Simulation summary

With DFT-r2SCAN, we obtain for NiAl (CsCl prototype), Σ5 (210)[001] symmetric tilt GB, Zr on Ni site (on a Ni site at a distance of 0.5 Å from the grain boundary plane, 1 solute atom per 0.73 nm² of boundary) (remark: not checked against measurements; the solute has traded sites with a host atom; the solute relaxes over 1 Å off that site) an E_seg relative to a substitutional site in bulk NiAl (negative if bound) of -2.91 eV.